Calculated properties

- NiAl (space group Pm-3m), step along [1-10] on the (110) surface, unreconstructed, one layer high, from the vicinal (4 4 -1) surface with terraces 11.4 Å wide, second lowest-energy edge termination in PBEsol at midway chemical potentials, whose least coordinated atom is Ni with 7 neighbours, with 0.5 fewer Al atoms per period than the crystal and its terraces would have, mean over the Al atoms with 10 neighbours within 2.98 Å: GGA-PBEsol outward displacement from the bulk position normal to the vicinal surface 0.08 Å, average relative bond-length change Δd/d_bulk 0.6 %
- a single Co adatom on one layer of pseudomorphic Ir on Ru(0001): transition-state theory on PBEsol with r2SCAN+rVV10's prefactor (remark: not checked against measurements; the added element's arrangement is assumed) surface-diffusion hop rate per path, lowest-barrier direction, 25 °C 1.9e+07 s⁻¹, surface-diffusion hop rate per path, lowest-barrier direction, 100 °C 2e+08 s⁻¹, surface-diffusion hop rate per path, lowest-barrier direction, 250 °C 2.9e+09 s⁻¹, surface-diffusion hop rate per path, lowest-barrier direction, 400 °C 1.3e+10 s⁻¹
- bare Mo(110), reaction C6H9* + H2O → hexyne + OH* at a full inhibitor layer of 3-hexyne (bound by hexyne → C6H9* + ½ H2; 3.3 per nm²), 1.54 nm² cell, gas at 10 Pa: transition-state theory on r2SCAN+rVV10 (remark: this method missed its lab check on layers' densities and losses; the loss may only thin the layer) log10 of the site-normalised net rate (s⁻¹) at 150 °C, parallel reactions not considered -6.7, log10 of the site-normalised net rate (s⁻¹) at 250 °C, parallel reactions not considered -3.8, log10 of the site-normalised net rate (s⁻¹) at 350 °C, parallel reactions not considered -1.9, log10 of the site-normalised net rate (s⁻¹) at 450 °C, parallel reactions not considered -0.6
- clean tungsten (110) surface, reaction MoO2Cl2 → MoOCl2* + O* at a full inhibitor layer of butanethiol (bound by BuSH → C4H9* + S* + ½ H2; 2.7 per nm²), A = 1.48 nm² per cell: optB88-vdW//r2SCAN+rVV10 (remark: not checked against measurements; the inhibitors move aside, over an unknown barrier) energy of the adsorbed products relative to the separated reactants -2.96 eV
- splitting of chemisorbed SiHBr2 into adsorbed SiHBr and a bromine adatom on Si-terminated Mo3Si(110): r2SCAN+rVV10//rev-vdW-DF2 (remark: not checked against measurements) reaction energy relative to isolated adsorbed species, without coadsorbate interactions -0.18 eV
- ordered In0.125Al0.875N (space group Cm), Sb_Al, ordered alloy, Wyckoff position 2a, coordinated by 4 N at an average distance of 1.91 Å: r2SCAN with HSE06 band edges (remark: such peaks were too low in GaN) luminescence peak if a centre of charge +1 captures a hole radiatively 1.66 eV
- Q³ α-cristobalite SiO2(101) surface (4.9 SiOH nm⁻²), band of the umbrella of CH3 bonded to Si (2 modes per cell) at the reacting site after the step O-H* + SiMe3Cl → O-SiMe2Cl* + CH4, in-plane cell area of 1.6 nm²: GGA-PBEsol (remark: not checked against measurements; the product may have lower forms; rough, from few k-points) in-plane IR intensity per cell (x + y) 64 km/mol
- fluorine–cesium neutral-atom pair in isolation, ΔE = E_pair − ΣE_atom, lowest electronic state identified: scalar-relativistic LDA (remark: not checked against measurements) potential energy of interaction with the atoms 1.1 Å apart 43.59 eV, potential energy of interaction with the atoms 1.2 Å apart 25.08 eV, potential energy of interaction with the atoms 1.3 Å apart 13.84 eV, potential energy of interaction with the atoms 1.4 Å apart 6.849 eV, potential energy of interaction with the atoms 1.5 Å apart 2.341 eV, potential energy of interaction with the atoms 1.6 Å apart -0.676 eV